Computed values

Crystal & Space group & System & Functional & Remark & Result \\
\hline
Pb$_3$Te$_2$Br$_2$ & No. 12 & - & MS1 & - & cell volume per atom 38.3 Å^3/atom \\
MoSi$_3$C$_4$ & No. 38 & 6 GPa & GFN1-xTB (tight binding) & - & calculated electronic band gap 0.00 eV \\
HgCoF$_2$ & No. 166 & FM configuration & AM05 & - & net magnetic moment μ 0.69 μB/atom \\
Ir$_9$CrSc$_2$ & No. 123 & - & r2SCAN & - & ΔE$_f$ -0.52 eV/atom \\
VKHFBr$_2$ & No. 47 & - & SevenNet-0 (machine-learned potential) & - & Hill-averaged shear modulus G$_H$ 16.63 GPa; E$_{Hill}$ 42.96 GPa; polycrystalline Poisson's ratio ν (Hill average) 0.291; isotropic aggregate V$_P$ 4.147 km/s; transverse elastic wave velocity in the polycrystal 2.249 km/s; Θ$_D$ (elastic) 263.8 K \\
IrSn & R-3m & - & HSE06 & doubtful: it includes the strain energy of another functional's geometry & ΔE$_f$ -0.03 eV/atom \\
SrCF & No. 12 & -4.5% biaxial strain in (001), no Poisson relaxation & GW (G₀W₀@HSE06) & - & calculated electronic band gap 6.45 eV \\
FeMn$_3$Nb$_4$ & No. 47 & - & TM & doubtful: it includes the strain energy of another functional's geometry & ΔE$_f$ -0.13 eV/atom \\
Ti$_2$ZrMoO$_8$ & No. 89 & 1.5 GPa & PBEsol & - & cell volume per atom 10.0 Å^3/atom \\
Zn$_2$AgCu$_3$Si$_2$S$_8$ & No. 5 & - & r2SCAN & - & cell volume per atom 18.6 Å^3/atom \\
MgTiP2O8 & C2/m & - & PBEsol & - & electron effective mass 2.39 m0 \\
TiTa$_3$C$_2$Si$_2$ & No. 156 & - & PET-OMat-S (machine-learned potential) & - & Hill-averaged shear modulus G$_H$ 113.7 GPa; E$_{Hill}$ 287.7 GPa; elastic constant C$_{11}$ 305.2 GPa; elastic constant C$_{12}$ 129.7 GPa; elastic constant C$_{13}$ 153.3 GPa; elastic constant C$_{33}$ 365.7 GPa \\